crystal  symmetry  system  functional  lattice parameter a [Å]  lattice parameter c [Å]  average distance from the impurity site to the 4 nearest atoms [Å]  ΔV/V (per-atom volumes) [%]
CuPt-ordered InAlP2  R3m  Pb substituting for In, 1 in 7  DFT (PBE)  4.055  20.08  2.691  1.528